First-principles data

Q: What does optPBE-vdW give for CdZn4S2Te3 (010) in Cm, monoclinic (6.2 Å thick)?
A: The ionization potential is 5.7 eV.